| Crystal | Symmetry | Method | Formation energy [eV atom⁻¹] |
|---|---|---|---|
| CoVPo | No. 216 | DFT (r2SCAN) | 0.3 |
| Rh5Ge3 | No. 166 | DFT (r2SCAN) | -0.5 |
| AuTlTe2 | No. 63 | hybrid DFT (HSE06) | -0.2 |
| InFe15GdSi15O48 | No. 1 | HSEsol | -2.4 |
| TcNaO3 | No. 11 | DFT (r2SCAN) | -1.7 |
| Rh4Sc3MgTe4 | No. 215 | r²SCAN+rVV10 | -1.0 |
| PdGaGe2Ir2Te3 | P21/c | r²SCAN+rVV10 | -0.5 |
| ErCsS2 | No. 194 | r²SCAN+rVV10 | -2.2 |